First-principles data

cubic intermetallic ScPt2Al (Fm-3m) / DFT (r2SCAN) / formation energy: -1.18 eV/atom
InSe:Cd (10% GaSe, [Cd] = 10^17.6 cm⁻³, growth temperature 650 °C, anion share 0.75) / r2SCAN (remark: in holes, at the solubility limit) / log10 of the doping limit per cm³: 17.86
cubic radium telluride (RaTe) (Fm-3m) / r2SCAN+rVV10 / magnetic moment: 0.00 μB/atom
La2MgGa2O7 (P-421m) / DFT (r2SCAN) / formation energy: -2.91 eV/atom
rhombohedral NOTa (R-3m) / hybrid DFT (HSE06) / calculated band gap: 3.27 eV [experiment: NOTa (P21/c): band gap 2.5 eV]
HfO2: monoclinic HfO2 with 1 Al and 1 N added, and 1 Hf and 2 O removed, in charge state −2, structure 8bb4bd / PBEsol / energy from the start: -0.30 eV
monoclinic Br2OTe (P2_1/m) / r2SCAN+D4 / density: 4.84 g/cm³
tetragonal intermetallic La5Tl2(001) (I4/mmm) / DFT (PBE) / work function: 2.69 eV
CuAl2-type BMo2 / DFT (r2SCAN) / density: 9.24 g/cm³ / cohesive energy: 6.13 eV/atom / states at Fermi level: 0.654 per eV per atom [experiment: density 9.31 g/cm³ (CuAl2 type, X-ray density)]
monoclinic PtSeTe (C2/m) / r2SCAN+rVV10 / formation energy: -0.42 eV/atom
rhombohedral Al2B2O7Sr (R-3c) / DFT (r2SCAN) / magnetic moment: 0.00 μB/atom
monoclinic rubidium bismuth chloride (RbBiCl4) (P2/c) / G0W0 from r2SCAN (with r2SCAN's spin-orbit coupling added) / calculated least direct gap by G0W0 with spin-orbit coupling: 5.14 eV / calculated excess of the least direct gap over the band gap by G0W0 with spin-orbit coupling: 0.19 eV
trigonal cesium lithium tungsten oxide (CsLiWO4) (P31c) / DFT (PBEsol) / magnetic moment: 0.00 μB/atom
orthorhombic zinc beryllium oxide (ZnBeO2) (Pna2_1) / hybrid DFT (HSE06) / calculated band gap: 4.82 eV
Cs2NaRhI6 (Fm-3m) / r2SCAN+rVV10 / magnetic moment: 0.00 μB/atom
cubic silver tantalum sulfide (Ag3TaS4) (P-43m) / derived from HSE06, and from the study of doping limits (r2SCAN+rVV10, against HSE06's band edges) / span between the two doping limits: 1.58 eV